Simulation summary

CH3CH2OH adsorbed on Ru(0001) precovered with 1.9 (MeCp) per nm², 1.59 nm² cell
functional: rev-vdW-DF2
remark: this method missed its lab check on clean surfaces
adsorption energy (negative if bound): -0.74 eV

SiH3N(CH3)2 on Si-terminated tetragonal MoSi2(112) with 1.8 C6H6 nm⁻² preadsorbed, supercell area of 1.65 nm²
functional: r2SCAN+rVV10//rev-vdW-DF2
remark: the same calculation in rev-vdW-DF2 missed its lab check on clean surfaces; an adsorbed state may be short-lived
adsorption energy (negative if bound): -0.87 eV

AlHI2 surface species on a NiAl(100) slab with aluminum termination
functional: optB88-vdW//rev-vdW-DF2
remark: the same calculation in rev-vdW-DF2 missed its lab check
adsorption energy (negative if bound): -2.97 eV
formation energy (against Al(s), HI(g) and H2(g)): -4.60 eV

AlH2F adsorbed on the Al/Ru-terminated RuAl(110) surface
functional: rev-vdW-DF2
remark: this method missed its lab check
adsorption energy (negative if bound): -3.77 eV
formation energy (against Al(s), HF(g) and H2(g)): -4.21 eV

Hf(NMe2)4 adsorbed on GaN(10-10), with one NH2 on each top Ga and one H on each top N, coverage 1.01 per nm², intact
functional: RPBE-D3//r2SCAN+rVV10
remark: not checked against measurements
adsorption energy (negative if bound): -1.10 eV

NH3 on I-precovered Mo(110) (6.2 I/nm²), supercell area of 1.12 nm²
functional: optB88-vdW//rev-vdW-DF2
remark: the same calculation in rev-vdW-DF2 missed its lab check on clean surfaces
adsorption energy (negative if bound): -0.91 eV
change in adsorption energy from the clean surface (positive if weaker): 0.21 eV

N2 adsorbed on the hydroxylated bixbyite In2O3 (111) surface (3.4 bridging OH nm⁻²), not dissociated, surface concentration 0.56E14 cm-2
functional: ωB97M-V//r2SCAN+rVV10
remark: not checked against measurements
adsorption energy (negative if bound): -0.20 eV

Si2H6 adsorbed on Co/Si-terminated CoSi(100) precovered with 8.5 Cl per nm², 1.17 nm² cell
functional: optB88-vdW//rev-vdW-DF2
remark: the same calculation in rev-vdW-DF2 missed its lab check on clean surfaces; the surface itself rearranges; it may split as it lands
adsorption energy (negative if bound): -0.41 eV

aniline adsorbed on α-cristobalite SiO2(101) with 4.9 NH2 per nm², coverage 0.61 per nm², intact
functional: RPBE-D3//r2SCAN+rVV10
remark: not checked against measurements; the surface is metastable, as it has a lower form
adsorption energy (negative if bound): -0.74 eV

Rh(acac)3 adsorbed on H-precovered Rh(211) (10.1 H/nm²), 1.78 nm² cell, acac: acetylacetonate
functional: r2SCAN+rVV10//rev-vdW-DF2
remark: the same calculation in rev-vdW-DF2 missed its lab check on clean surfaces; the slab's lower magnetic state isn't used
adsorption energy (negative if bound): -2.85 eV
change in adsorption energy from the clean surface (positive if weaker): 0.63 eV

Ir(CH2CHCH2)3 on the (111) surface of iridium precovered with 1.9 CH2CHCH2 species per nm², supercell area of 1.61 nm²
functional: rev-vdW-DF2
remark: this method missed its lab check on clean surfaces
adsorption energy (negative if bound): -1.05 eV

CH4-adsorbed fluorinated α-Al2O3(1-102) slab with 8.2 terminal and 8.2 bridging F per nm², not dissociated, surface concentration 0.82E14 cm-2
functional: HSE06-D3//r2SCAN+rVV10
remark: not checked against measurements; the surface is metastable, as it has a lower form
adsorption energy (negative if bound): -0.13 eV

Si3H8 adsorbate on the silicon-terminated (111) face of NiSi2 already covered by 15.6 additional silicon atoms per square nanometer, supercell area of 1.15 nm²
functional: r2SCAN+rVV10//rev-vdW-DF2
remark: the same calculation in rev-vdW-DF2 missed its lab check on clean surfaces
adsorption energy (negative if bound): -0.45 eV
change in adsorption energy from the clean surface (positive if weaker): 0.06 eV

CF2 on the bare TaC(100) surface, not dissociated, surface concentration 0.78E14 cm-2
functional: r2SCAN+rVV10
remark: this method missed its lab check; at best metastable, as a reacted form is lower in r2SCAN+rVV10
adsorption energy (negative if bound): -2.00 eV

Al(CH3)2Cl_ad on the CoAl(110) facet terminated by both Al and Co in the presence of 14.3 preadsorbed aluminum atoms per nm², supercell area of 0.91 nm²
functional: r2SCAN+rVV10//rev-vdW-DF2
remark: the same calculation in rev-vdW-DF2 missed its lab check on clean surfaces; it may split as it lands; the slab's lower magnetic state isn't used
adsorption energy (negative if bound): -1.78 eV

TaCl5 adsorbed on Al-terminated Al3Ta(110) precovered with 7.2 Cl per nm², supercell area of 1.4 nm²
functional: RPBE//rev-vdW-DF2
remark: the same calculation in rev-vdW-DF2 missed its lab check on clean surfaces; the surface itself rearranges; the layer rearranges into a lower form than its reference; may include a further rebuilding of the surface
adsorption energy (negative if bound): 0.30 eV